With DFT (r2SCAN), we obtain for Pd9NiAg2 [P4/mmm] (-3% biaxial strain in the (001) plane) (remark: doubtful: the k-mesh, or the interpolation on it, may be too coarse) a largest spin moment on one atom of 1.057 μB.